{"compound": "TaNbTeSe7", "space_group": "No. 1", "method": "PBEsol", "average distance d_avg from Se to the 5 nearest atoms [Å]": 2.798}